Calculated properties

MACE-MPA-0+D3(BJ) (machine-learned potential) run on SrCu2O2 (I41/amd), +2.25% uniaxial strain along [110], other dimensions held finished: strain energy = 2.062 meV per atom, applied uniaxial stress (σ > 0 for tension) = 1.988 GPa